| Crystal | Functional | Remark | Result |
|---|---|---|---|
| Fe(110) on GeO2(100) (rutile structure) | r²SCAN+rVV10 | the interface didn't stay intact; this method failed a lab check: a work of adhesion's change between two substrates | work of separation 1.99 J m-2; work of adhesion (lesser of the work of separation and twice the metal surface energy) 1.99 J m-2; contact angle θ 107 ° |
| Rh(111) on TiAl-ended antiperovskite-structured Ti$_{3}$AlN(111) | r²SCAN+rVV10 | this method failed its lab check | work of separation 6.20 J m-2; work of adhesion (lesser of the work of separation and twice the metal surface energy) 5.34 J m-2; contact angle θ 0 ° |
| Fm-3m Co(111) on C2/m In2Ge2O7(010) | r²SCAN+rVV10 | this method failed a lab check: work of separation | work of separation 1.81 J m-2 |
| orthorhombic KO(110)/orthorhombic perovskite YScO$_{3}$(001) interface | r²SCAN+rVV10 | - | work of separation 1.01 J m-2; shortest nearest-neighbour distance across the interface 2.19 Å; interface dipole barrier -3.07 eV |